First-principles data

Formula; System; Method; Remark; Result
hydroxylated α-cristobalite SiO2(101) (single silanols, 4.9 OH/nm²); "surface O atom (bonded to Si, and to Ir of the adsorbate; accepting an H bond from O; 0.5 Å below the adsorbate-free surface's top heavy atom) beside the adsorbed product of the step O-H* + Ir(EtCp)(cod) → O-Ir(cod)* + EtCpH (cod = 1,5-cyclooctadiene), areal coverage of 0.61 per square nanometer"; HSE06 ΔSCF on r²SCAN+rVV10 geometries; "its lab check passed, but had no case like this; the product may have lower forms"; "oxygen 1s ionisation energy referred to the adsorbate-free surface's vacuum level after calibration against a single measured line 535.85 eV; O 1s binding energy shift relative to the substrate peak -2.11 eV"
hydroxyl-covered monoclinic HfO2(-111) with OH densities of 2.3 nm⁻² (terminal) and 2.3 nm⁻² (bridging); "surface O atom (bonded to 2 Hf, and to Hf of the adsorbate; 0.6 Å below the adsorbate-free surface's top heavy atom) beside the adsorbed product of the step O-H* + HfBr4 → O-HfBr3* + HBr, areal coverage of 0.76 per square nanometer"; HSE06 ΔSCF on r²SCAN+rVV10 geometries; "its lab check passed, but had no case like this; the product may have lower forms"; "oxygen 1s ionisation energy referred to the adsorbate-free surface's vacuum level after calibration against a single measured line 535.07 eV; O 1s binding energy shift relative to the substrate peak -0.13 eV"
amorphous Al2O3 with 7.2 OH per nm²; "surface O atom (bonded to 2 Al, and to O of the adsorbate; 3.3 Å below the adsorbate-free surface's top heavy atom) beside adsorbed atomic O, coverage 0.90 per nm²"; r²SCAN ΔSCF on r²SCAN+rVV10 geometries; "one small patch, and a learned potential made the glass; the surface is metastable, as it has a lower form; at best metastable, as a reacted form is lower; a bond of the surface opens; less sure, as electrons probably drifted into a level that the hole pulls down"; "oxygen 1s ionisation energy referred to the adsorbate-free surface's vacuum level after calibration against a single measured line 537.96 eV; O 1s binding energy shift relative to the substrate peak 1.93 eV; final-state contribution to the O 1s core-level shift relative to the substrate peak -0.12 eV"
bare NiAl(110); O atom (bonded to S, and to Al and Ni of the surface) of intact adsorbed SO2, coverage 1.08 per nm²; RPBE ΔSCF on r²SCAN+rVV10 geometries; its lab check passed, but had no case like this; oxygen 1s electron binding energy below the Fermi level after calibration against a single experimental peak 530.90 eV